Q: What does CHGNet 0.3.0 (machine-learned potential) give for CoZn (#187) ((0001) plane strained biaxially by +1.5%)?
A: The wavenumber of the lowest-lying optical phonon at the Brillouin zone centre (negative if imaginary) is 126.4 cm^-1.

Task: estimate the DFT (r2SCAN) result for LuIn₂GaO₆ (#187).
Answer: wavenumber of the lowest-lying optical phonon at the Brillouin zone centre (negative if imaginary) 58.45 cm^-1

Task: estimate the DFT (r2SCAN) result for Ag₃In (#164) ((0001) plane strained biaxially by +2.4%).
Answer: wavenumber of the lowest-lying optical phonon at the Brillouin zone centre (negative if imaginary) 48.77 cm^-1

Task: estimate the vdW-DF-cx result for KNaAl₂Te₄ (#97).
Answer: wavenumber of the lowest-lying optical phonon at the Brillouin zone centre (negative if imaginary) 53.28 cm^-1

Task: estimate the MACE-MPA-0 (machine-learned potential) result for Zn₃Al₂Ge₃N₈ (#6).
Answer: wavenumber of the lowest-lying optical phonon at the Brillouin zone centre (negative if imaginary) 58.89 cm^-1

Task: estimate the DFT (PBEsol) result for hcp Mg (P63/mmc) (+2% biaxial strain in the (0001) plane).
Answer: wavenumber of the lowest-lying optical phonon at the Brillouin zone centre (negative if imaginary) 133.2 cm^-1

Q: What does PET-OMat-S (machine-learned potential) give for ordered Ta₀.₅Nb₀.₅O₂ (#65)?
A: The wavenumber of the lowest-lying optical phonon at the Brillouin zone centre (negative if imaginary) is 93.50 cm^-1.

Q: What does DFT (PBEsol) give for La₂GeSiO₇ (#8)?
A: The wavenumber of the lowest-lying optical phonon at the Brillouin zone centre (negative if imaginary) is 57.69 cm^-1, the one-third of the trace of the high-frequency dielectric tensor is 3.522 and the long-wavelength refractive index n_∞ averaged over polarisation directions is 1.877.